PBEsol+D3(BJ) gives cubic CuSr in Pm-3m a near-Fermi-level density of states (DOS, window half-width ≈ 0.2 eV) of 0.741 states/eV per atom, an average Fermi velocity of 6.061 10⁵ m/s and a relative energy vs. the P63/mmc polymorph of 104.0 meV/atom.
r2SCAN predicts that trigonal Ti3SnC2Se2 in P3m1 (under 6 GPa pressure) has a near-Fermi-level density of states (DOS, window half-width ≈ 0.2 eV) of 0.362 states/eV per atom.
r2SCAN+SOC predicts that tetragonal AuMgCa2N in P4/mmm (at the lattice parameters of Ca2MgZnN) has a near-Fermi-level density of states (DOS, window half-width ≈ 0.2 eV) of 0.391 states/eV per atom.
LDA gives cubic NbC in F-43m a near-Fermi-level density of states (DOS, window half-width ≈ 0.2 eV) of 0.515 states/eV per atom and an average Fermi velocity of 5.250 10⁵ m/s.
revTPSS predicts that hexagonal PdBaSe3 in P63/mmc has a near-Fermi-level density of states (DOS, window half-width ≈ 0.2 eV) of 0.274 states/eV per atom.
r2SCAN gives monoclinic Al3Cu3Ru4 in Cm (biaxial ε_∥ = -0.8%, (001) plane) a near-Fermi-level density of states (DOS, window half-width ≈ 0.2 eV) of 0.860 states/eV per atom, a strain energy per atom of 1.059 meV/atom and a mean in-plane stress σ_∥ (positive = tensile) of -1.569 GPa.
LDA predicts that L11 CuPt in R-3m (under uniaxial strain of -1.5% in the [11-20] direction) has a near-Fermi-level density of states (DOS, window half-width ≈ 0.2 eV) of 0.403 states/eV per atom, an average Fermi velocity of 7.757 10⁵ m/s, a strain energy per atom of 2.989 meV/atom and a longitudinal stress in uniaxial tension (+) or compression (−) of -4.875 GPa.
r2SCAN gives MgHf2B6 in P6/mmm a near-Fermi-level density of states (DOS, window half-width ≈ 0.2 eV) of 0.154 states/eV per atom, a Voigt–Reuss–Hill shear modulus of 215.1 GPa, a Young's modulus (Voigt–Reuss–Hill average) of 489.3 GPa, an elastic constant C11 of 561.5 GPa, an elastic constant C12 of 77.16 GPa and an elastic constant C13 of 78.04 GPa.
LDA+SOC predicts that Hf3Zr3PdSb2 in P-62m has a near-Fermi-level density of states (DOS, window half-width ≈ 0.2 eV) of 0.699 states/eV per atom.
HSE06 predicts that tetragonal AgTi2 in I4/mmm (under uniaxial strain of +0.75% in the [100] direction) has a near-Fermi-level density of states (DOS, window half-width ≈ 0.2 eV) of 0.361 states/eV per atom and an average Fermi velocity of 5.371 10⁵ m/s.
HSE06 gives trigonal Zr6Ge2N in P-31m (biaxial ε_∥ = +2%, (11-20) plane) a near-Fermi-level density of states (DOS, window half-width ≈ 0.2 eV) of 0.619 states/eV per atom, a strain energy per atom of 6.768 meV/atom and a mean in-plane stress σ_∥ (positive = tensile) of 2.762 GPa.
MS-PBEl gives tetragonal Pb2Ba2As2O in I4/mmm (at the lattice parameters of Ba2Ca2As2O) a near-Fermi-level density of states (DOS, window half-width ≈ 0.2 eV) of 0.121 states/eV per atom.
rev-vdW-DF2 gives ScGe2GaTe5 in P3m1 a near-Fermi-level density of states (DOS, window half-width ≈ 0.2 eV) of 0.412 states/eV per atom.
v2-sregTM gives cubic MoK3Te4 in I-43m a near-Fermi-level density of states (DOS, window half-width ≈ 0.2 eV) of 0.442 states/eV per atom, a spin polarization around the Fermi energy of 99.24 % and a highest spin magnetic moment among all atomic sites of 0.866 Bohr magnetons.
mBEEF predicts that orthorhombic Sc5Sb4Se in Immm has a near-Fermi-level density of states (DOS, window half-width ≈ 0.2 eV) of 0.256 states/eV per atom.
rev-vdW-DF2 gives CuO in Cmce (+0.75% shear strain between [010] and [100]) a near-Fermi-level density of states (DOS, window half-width ≈ 0.2 eV) of 0.765 states/eV per atom, a strain energy per atom of 0.141 meV/atom and a shearing stress (τ) of 0.131 GPa.
BEEF-vdW gives W2Ru7Co in P3m1 (+2.25% shear strain between [1-100] and [0001]) a near-Fermi-level density of states (DOS, window half-width ≈ 0.2 eV) of 0.916 states/eV per atom, a spin polarization around the Fermi energy of -2.95 % and a highest spin magnetic moment among all atomic sites of 0.612 Bohr magnetons.
rSCAN gives L12 Pd3Ti a near-Fermi-level density of states (DOS, window half-width ≈ 0.2 eV) of 0.513 states/eV per atom and an average Fermi velocity of 2.279 10⁵ m/s.
r2SCAN+SOC gives tetragonal SnAlSc6 in P4/mmm (+4.5% [001]/[100] shear strain) a near-Fermi-level density of states (DOS, window half-width ≈ 0.2 eV) of 1.683 states/eV per atom, a strain energy per atom of 7.185 meV/atom and a shearing stress (τ) of 2.281 GPa.
optB86b-vdW predicts that cubic TlCsCl3 in Pm-3m has a near-Fermi-level density of states (DOS, window half-width ≈ 0.2 eV) of 0.205 states/eV per atom.
PBEsol predicts that tetragonal Ga2HgNiSr in P4/mmm has a near-Fermi-level density of states (DOS, window half-width ≈ 0.2 eV) of 0.551 states/eV per atom.
WC gives tetragonal NbSi3C2Ge2 in P-4m2 (remark: doubtful) a near-Fermi-level density of states (DOS, window half-width ≈ 0.2 eV) of 0.327 states/eV per atom.
r2SCAN+rVV10+SOC gives rhombohedral CuPdPt2Mg4 in R-3m a near-Fermi-level density of states (DOS, window half-width ≈ 0.2 eV) of 0.324 states/eV per atom.
HSE06+D3(BJ) gives MoSe2 in P21/m (-3.6% biaxial strain in the (001) plane, other dimensions held) a near-Fermi-level density of states (DOS, window half-width ≈ 0.2 eV) of 0.109 states/eV per atom.